First-principles data

Task: estimate the DFT (PBEsol) result for the Au-Co-Ni-Sn compound AuCo2NiSn4 [#10].
Answer: average bond length from Ni to its 8 closest atoms 2.560 Å and average bond length from Co to its 8 closest atoms 2.622 Å